Calculated properties

Within r2SCAN meta-GGA, TiGeSi in No. 63 is found to have a plasma frequency of 3.0 eV, a root-mean-square Fermi velocity of 0.48 ×10⁶ m/s, a spin-summed density of states at the Fermi energy of 0.24 per eV per atom, a λ$_{ep}$ of 0.18, a transport electron-phonon coupling constant of 0.18 and a phonon energy at which the cumulative transport electron-phonon coupling reaches half its total of 34 meV.
HfAu in P4/nmm was studied in r2SCAN meta-GGA, where its plasma frequency equals 4.5 eV, its root-mean-square Fermi velocity equals 0.57 ×10⁶ m/s, its electron–phonon coupling-weighted log-average phonon energy ħω_log equals 12 meV, its Allen–Dynes root-mean-square phonon frequency ω$_2$ equals 14 meV, its product λ⟨ω²⟩ of electron-phonon coupling strength and mean-square phonon energy equals 48 meV² and its median phonon energy weighted by α²F(ω)/ω equals 12 meV.
Ni3Ge2 in Pmma was studied in r2SCAN meta-GGA, where its plasma frequency equals 4.2 eV, its root-mean-square Fermi velocity equals 0.41 ×10⁶ m/s, its electron–phonon coupling-weighted log-average phonon energy ħω_log equals 13 meV, its Allen–Dynes root-mean-square phonon frequency ω$_2$ equals 18 meV, its product λ⟨ω²⟩ of electron-phonon coupling strength and mean-square phonon energy equals 99 meV² and its median phonon energy weighted by α²F(ω)/ω equals 14 meV.
Within r2SCAN meta-GGA, ScSi$_2$ in No. 141 is found to have a plasma frequency of 4.8 eV, a root-mean-square Fermi velocity of 0.60 ×10⁶ m/s, a spin-summed density of states at the Fermi energy of 0.42 per eV per atom, a λ$_{ep}$ of 0.50, a transport electron-phonon coupling constant of 0.53 and a phonon energy at which the cumulative transport electron-phonon coupling reaches half its total of 27 meV.
In$_3$SbTe$_2$ in No. 71 was studied in r2SCAN meta-GGA, where its plasma frequency equals 5.7 eV, its root-mean-square Fermi velocity equals 1.15 ×10⁶ m/s, its spin-summed density of states at the Fermi energy equals 0.28 per eV per atom, its λ$_{ep}$ equals 0.44, its transport electron-phonon coupling constant equals 0.49 and its phonon energy at which the cumulative transport electron-phonon coupling reaches half its total equals 10 meV.
Within r2SCAN meta-GGA, Pd$_7$ScSr$_2$P$_3$ in No. 119 is found to have a plasma energy ħω_p along a of 3.7 eV and an ω$_p$ (E ∥ c) of 1.2 eV.
TiNiIr in P63/mmc was studied in PBEsol + SOC, where its plasma frequency equals 3.9 eV, its root-mean-square Fermi velocity equals 0.35 ×10⁶ m/s, its spin-summed density of states at the Fermi energy equals 0.63 per eV per atom, its λ$_{ep}$ equals 0.33, its transport electron-phonon coupling constant equals 0.34 and its phonon energy at which the cumulative transport electron-phonon coupling reaches half its total equals 19 meV.
Within PBEsol + SOC, A15 SnTa$_3$ is found to have a plasma frequency of 3.6 eV, a root-mean-square Fermi velocity of 0.22 ×10⁶ m/s, a spin-summed density of states at the Fermi energy of 1.84 per eV per atom, a λ$_{ep}$ of 2.13, a transport electron-phonon coupling constant of 2.35 and a phonon energy at which the cumulative transport electron-phonon coupling reaches half its total of 11 meV.